tetragonal Bi2Li4O (I4/mmm) by r2SCAN => lowest plasma energy E_p over electric-field directions 0.34 eV, ω_p,mid/ω_p,max (principal values) 1, flat-surface solar absorptance 30 %, T_vis (daylight, 10 nm thick film) 76 %, LSPR quality factor −ε′/ε″ (λ = 633 nm) 4.06, reflectance (633 nm) 73 %
Bi5Ga2O5F6 (P4/mmm), wavelength: 555, thickness: 200 by r2SCAN => lowest plasma energy E_p over electric-field directions 0.00 eV, ω_p,mid/ω_p,max (principal values) 1, photon-energy span of the optically clear window above the lowest-lying plasmon mode 0.01 eV, reflectance (555 nm) 22 %, LSPR quality factor −ε′/ε″ (λ = 555 nm) 0.00, lightness index L* 55
Na2Nd2TbTe2Se3 (R3m), wavelength: 633, thickness: 10 by r2SCAN => lowest plasma energy E_p over electric-field directions 0.12 eV, ω_p,mid/ω_p,max (principal values) 1, photon-energy span of the optically clear window above the lowest-lying plasmon mode 0.00 eV, reflectance (633 nm) 34 %, LSPR quality factor −ε′/ε″ (λ = 633 nm) 0.00, lightness index L* 51
rhombohedral Bi17Te2 (R-3m) by r2SCAN+rVV10 => lowest plasma energy E_p over electric-field directions 1.60 eV, ω_p,mid/ω_p,max (principal values) 0.97, LSPR quality factor −ε′/ε″ (λ = 633 nm) 0.58, average interband ε_2 from 800 to 2500 nm 51.0
orthorhombic Sn4MgPr2 (Pnma), wavelength: 633, thickness: 10 by PBEsol => lowest plasma energy E_p over electric-field directions 2.23 eV, ω_p,mid/ω_p,max (principal values) 0.91, reflectance (633 nm) 59 %, LSPR quality factor −ε′/ε″ (λ = 633 nm) 0.10, lightness index L* 81, a* value 0.00
Pd5Te4 (Pmm2), wavelength: 633, thickness: 10 by r2SCAN => lowest plasma energy E_p over electric-field directions 2.80 eV, ω_p,mid/ω_p,max (principal values) 0.81, reflectance (633 nm) 58 %, LSPR quality factor −ε′/ε″ (λ = 633 nm) 0.58, lightness index L* 76, a* value 3
LiMg8Cu8Sn4Ge4 (F-43m) by r2SCAN+rVV10 => lowest plasma energy E_p over electric-field directions 5.95 eV, ω_p,mid/ω_p,max (principal values) 1, flat-surface solar absorptance 34 %
tetragonal Sn2Au2Li3 (P-4m2) by r2SCAN => lowest plasma energy E_p over electric-field directions 6.49 eV, ω_p,mid/ω_p,max (principal values) 1, flat-surface solar absorptance 23 %, T_vis (daylight, 10 nm thick film) 66 %, LSPR quality factor −ε′/ε″ (λ = 633 nm) 3.31, reflectance (633 nm) 86 %
monoclinic Tm5As2S4 (P2/m), wavelength: 1064, thickness: 10 by r2SCAN => lowest plasma energy E_p over electric-field directions 2.63 eV, ω_p,mid/ω_p,max (principal values) 0.91, photon-energy span of the optically clear window above the lowest-lying plasmon mode 0.79 eV, reflectance (1064 nm) 33 %, LSPR quality factor −ε′/ε″ (λ = 1064 nm) 0.00, lightness index L* 59
Re6RuOs (P-6m2), wavelength: 633, thickness: 10 by r2SCAN => lowest plasma energy E_p over electric-field directions 5.88 eV, ω_p,mid/ω_p,max (principal values) 0.76, reflectance (633 nm) 53 %, LSPR quality factor −ε′/ε″ (λ = 633 nm) 0.00, lightness index L* 78, a* value 1
SrNbO3 (I4/mcm) by r2SCAN => lowest plasma energy E_p over electric-field directions 4.65 eV, ω_p,mid/ω_p,max (principal values) 0.97, flat-surface solar absorptance 37 %, T_vis (daylight, 10 nm thick film) 96 %, LSPR quality factor −ε′/ε″ (λ = 633 nm) 3.08, reflectance (633 nm) 73 %
cubic InCd (Pm-3m), wavelength: 633, thickness: 10 by PBEsol => lowest plasma energy E_p over electric-field directions 10.10 eV, ω_p,mid/ω_p,max (principal values) 1, reflectance (633 nm) 94 %, LSPR quality factor −ε′/ε″ (λ = 633 nm) 5.10, lightness index L* 97, a* value 0.00
rhombohedral Y3CaO2N2 (R-3m) by r2SCAN => lowest plasma energy E_p over electric-field directions 1.24 eV, ω_p,mid/ω_p,max (principal values) 1, flat-surface solar absorptance 47 %, T_vis (daylight, 10 nm thick film) 94 %, LSPR quality factor −ε′/ε″ (λ = 633 nm) 1.47, reflectance (633 nm) 56 %
trigonal Sn3AgPd2Mg3Li (P3m1) by r2SCAN+rVV10 => lowest plasma energy E_p over electric-field directions 4.77 eV, ω_p,mid/ω_p,max (principal values) 1, flat-surface solar absorptance 29 %, T_vis (daylight, 10 nm thick film) 74 %, LSPR quality factor −ε′/ε″ (λ = 633 nm) 2.56, reflectance (633 nm) 78 %
orthorhombic Nb3Ta3Ba5CsO18 (Pmm2) by r2SCAN => lowest plasma energy E_p over electric-field directions 3.46 eV, ω_p,mid/ω_p,max (principal values) 0.93, flat-surface solar absorptance 45 %, T_vis (daylight, 10 nm thick film) 97 %, LSPR quality factor −ε′/ε″ (λ = 633 nm) 1.48, reflectance (633 nm) 56 %
rhombohedral Y5N3S2 (R-3m) by r2SCAN => lowest plasma energy E_p over electric-field directions 2.47 eV, ω_p,mid/ω_p,max (principal values) 1, flat-surface solar absorptance 54 %, T_vis (daylight, 200 nm thick film) 13 %, LSPR quality factor −ε′/ε″ (λ = 555 nm) 0.00, reflectance (555 nm) 4 %
Mg2ZrS3 (P-3m1) by r2SCAN+rVV10 => lowest plasma energy E_p over electric-field directions 0.91 eV, ω_p,mid/ω_p,max (principal values) 1, flat-surface solar absorptance 58 %, T_vis (daylight, 10 nm thick film) 83 %, LSPR quality factor −ε′/ε″ (λ = 1550 nm) 1.87, reflectance (1550 nm) 65 %
monoclinic Cu5Li2S5 (C2), wavelength: 633, thickness: 10 by PBEsol => lowest plasma energy E_p over electric-field directions 3.70 eV, ω_p,mid/ω_p,max (principal values) 0.92, photon-energy span of the optically clear window above the lowest-lying plasmon mode 0.42 eV, reflectance (633 nm) 37 %, LSPR quality factor −ε′/ε″ (λ = 633 nm) 0.61, lightness index L* 34
orthorhombic TiAcO3 (Pnma), wavelength: 633, thickness: 10 by r2SCAN => lowest plasma energy E_p over electric-field directions 1.14 eV, ω_p,mid/ω_p,max (principal values) 0.50, photon-energy span of the optically clear window above the lowest-lying plasmon mode 0.42 eV, reflectance (633 nm) 7 %, LSPR quality factor −ε′/ε″ (λ = 633 nm) 0.00, lightness index L* 30
cubic Zr3LiN4 (Pm-3m) by r2SCAN => lowest plasma energy E_p over electric-field directions 5.06 eV, ω_p,mid/ω_p,max (principal values) 1, flat-surface solar absorptance 53 %, T_vis (daylight, 200 nm thick film) 21 %, LSPR quality factor −ε′/ε″ (λ = 555 nm) 0.00, reflectance (555 nm) 16 %
tetragonal NbSr2O4 (I4/mmm) by r2SCAN+rVV10 => lowest plasma energy E_p over electric-field directions 0.29 eV, ω_p,mid/ω_p,max (principal values) 1, flat-surface solar absorptance 66 %, T_vis (daylight, 10 nm thick film) 92 %, LSPR quality factor −ε′/ε″ (λ = 633 nm) 0.00, reflectance (633 nm) 5 %
trigonal LaCaSiI3 (P-3m1) by r2SCAN => lowest plasma energy E_p over electric-field directions 0.00 eV, ω_p,mid/ω_p,max (principal values) 1, flat-surface solar absorptance 72 %, T_vis (daylight, 200 nm thick film) 8 %, LSPR quality factor −ε′/ε″ (λ = 555 nm) 0.00, reflectance (555 nm) 14 %
orthorhombic Ge3Te2Se6 (Cccm) by r2SCAN+rVV10 => lowest plasma energy E_p over electric-field directions 0.01 eV, ω_p,mid/ω_p,max (principal values) 0.79, flat-surface solar absorptance 67 %, T_vis (daylight, 200 nm thick film) 5 %, LSPR quality factor −ε′/ε″ (λ = 555 nm) 0.00, reflectance (555 nm) 20 %
Sr4MgPd (F-43m), wavelength: 633, thickness: 10 by r2SCAN => lowest plasma energy E_p over electric-field directions 1.84 eV, ω_p,mid/ω_p,max (principal values) 1, reflectance (633 nm) 65 %, LSPR quality factor −ε′/ε″ (λ = 633 nm) 0.95, lightness index L* 82, a* value -1